DFT results

[HISS] InSb3STe5 (space group #8), free-standing 2D crystal, 2 monolayers: calculated bandgap = 0.8 eV